Computed values

We ran r2SCAN with HSE06 band edges on interstitial H in Be2PN3 [Cmc21] and found that its (1+/1−) defect level above the top of the valence band is 4.04 eV and its (1+/1−) defect level below the bottom of the conduction band is 2.28 eV. When the V_C–V_Si pair in 3C-SiC is calculated with HSE06, the (1+/0) defect level above the top of the valence band is 1.13 eV, the (1+/0) defect level below the bottom of the conduction band is 1.10 eV, the (0/1−) defect level above the top of the valence band is 2.11 eV and the (0/1−) defect level below the bottom of the conduction band is 0.12 eV. We ran r2SCAN with HSE06 band edges on the Mg_Sc defect in ScVO2(SeO3)2 [P21/c, monoclinic] (remark: further charges may be stable) and found that its (0/1−) defect level above the top of the valence band is 1.04 eV and its (0/1−) defect level below the bottom of the conduction band is 2.92 eV. When the Mn_Sc defect in cubic Sc2O3 [Ia-3, cubic] (24d site (0.29, 0, 0.25)) is calculated with HSE06, the (1+/0) defect level above the top of the valence band is 1.74 eV, the (1+/0) defect level below the bottom of the conduction band is 3.98 eV, the (0/1−) defect level above the top of the valence band is 3.00 eV and the (0/1−) defect level below the bottom of the conduction band is 2.72 eV. When the F_O defect in Ga2GeO5 [Cmcm, orthorhombic] (frac. coords [0, 0.31, 0.59], Wyckoff symbol 8f) is calculated with HSE06, the (1+/0) defect level above the top of the valence band is 4.53 eV and the (1+/0) defect level below the bottom of the conduction band is 0.02 eV. We ran HSE06 on Al on N's site in wurtzite AlN [P63mc] and found that its (1+/0) defect level above the top of the valence band is 3.57 eV, its (1+/0) defect level below the bottom of the conduction band is 2.03 eV, its (0/1−) defect level above the top of the valence band is 4.01 eV, its (0/1−) defect level below the bottom of the conduction band is 1.59 eV, its (1−/2−) defect level above the top of the valence band is 4.62 eV and its (1−/2−) defect level below the bottom of the conduction band is 0.98 eV. We ran r2SCAN with HSE06 band edges on the V_O defect in Lu3ScO6 [R-3, rhombohedral] (frac. coords [0.03, 0.21, 0.4], Wyckoff symbol 18f) and found that its (1−/2−) defect level above the top of the valence band is 5.91 eV and its (1−/2−) defect level below the bottom of the conduction band is 0.05 eV. We ran DD-RSH-CAM on the O_As defect in monoclinic ZnAs2 (at (0.07, 0.74, 0.89) on a 4e lattice site) and found that its (1+/0) defect level above the top of the valence band is 0.16 eV, its (1+/0) defect level below the bottom of the conduction band is 0.77 eV, its (0/1−) defect level above the top of the valence band is 0.38 eV and its (0/1−) defect level below the bottom of the conduction band is 0.55 eV.